| compound | case | functional | remark | result |
|---|---|---|---|---|
| clean (110) surface of molybdenum | C atom (bonded to 2 H and 2 C; one of 2 alike) of intact adsorbed Ru(EtCp)2, adsorption density 0.89 nm⁻² | PBEsol ΔSCF on r²SCAN+rVV10 geometries | its lab check passed, but had no case like this; partly dissociated, with a bond stretched by over 18% | binding energy of the C 1s photoemission line (zero at the Fermi level, calibrated using one measured line) 285.46 eV |
| hydroxylated α-cristobalite SiO2(101) (single silanols, 4.9 OH/nm²) | C atom (in C4H12NO3Si; bonded to 2 H, O and N) of the adsorbed product of the step O-SiMe2(NMe2)* + O3 → O-SiMe2(NMeCH2-OOOH)* (earlier: SiMe2(NMe2)2 binds at O-H and loses NMe2 as HNMe2), adsorption density 0.61 nm⁻² | PBEsol ΔSCF on r²SCAN+rVV10 geometries | its lab check passed, but had no case like this; the product may have lower forms | binding energy Eb of the carbon 1s level with respect to the vacuum level of the surface without adsorbates (calibrated to one measured line) 293.25 eV |
| clean (0001) surface of ruthenium | C atom (bonded to H and 2 C, and to Ru of the surface) of intact adsorbed (benzene)(1,3-cyclohexadiene)ruthenium, adsorption density 0.99 nm⁻² | RPBE ΔSCF on r²SCAN+rVV10 geometries | its lab check passed, but had no case like this; partly dissociated, with a bond stretched by over 18%; at best metastable, as a reacted form is lower | binding energy of the C 1s photoemission line (zero at the Fermi level, calibrated using one measured line) 283.71 eV |
| silicon (100) surface in the 2×1 reconstruction with one chlorine atom bonded to each dimer atom | C atom (in C3H6O; bonded to 3 H and C; one of 2 alike) of reacted acetone (inserted into a surface Si-Si bond), adsorption density 0.85 nm⁻² | PBEsol ΔSCF on r²SCAN+rVV10 geometries | other products may be lower | binding energy Eb of the carbon 1s level with respect to the vacuum level of the surface without adsorbates (calibrated to one measured line) 289.70 eV |
| bare Ir(111) | C atom (bonded to 3 H and Al, and to Ir of the surface) of intact adsorbed AlMe2(OiPr), coverage 0.98 per nm² | PBEsol ΔSCF on r²SCAN+rVV10 geometries | its lab check passed, but had no case like this; partly dissociated, with a bond stretched by over 18% | binding energy of the C 1s photoemission line (zero at the Fermi level, calibrated using one measured line) 283.70 eV |
| clean RuAl(110) surface | C atom (bonded to O and Co, and to 2 Ru and Al of the surface; one of 3 alike) of intact adsorbed dicobalt hexacarbonyl tert-butylacetylene, adsorption density 1.00 nm⁻² | r²SCAN ΔSCF on r²SCAN+rVV10 geometries | its lab check passed, but had no case like this; at best metastable, as a reacted form is lower | binding energy of the C 1s photoemission line (zero at the Fermi level, calibrated using one measured line) 285.30 eV |
| surface-hydroxylated m-HfO2(-111) (2.3 OH_t and 2.3 OH_br per nm²) | C atom (in C2H5Zn; bonded to 3 H and C) of the adsorbed product of the step O-H* + ZnEt2 → O-ZnEt* + C2H6, adsorption density 0.76 nm⁻² | HSE06 ΔSCF on r²SCAN+rVV10 geometries | its lab check passed, but had no case like this; the product may have lower forms | binding energy Eb of the carbon 1s level with respect to the vacuum level of the surface without adsorbates (calibrated to one measured line) 289.46 eV |
| (111) face of TiN with a full O adlayer, one-third H-capped, occupying the positions of the missing next N layer | C atom (in C4H8O; bonded to H, C and O, and to O of the surface) of reacted butanal (turned into C4H9O2 (with OH from the slab, on Ti)), adsorption density 1.08 nm⁻² | PBEsol ΔSCF on r²SCAN+rVV10 geometries | its lab check passed, but had no case like this; an idealized termination; other products may be lower | binding energy of the C 1s photoemission line (zero at the Fermi level, calibrated using one measured line) 287.46 eV |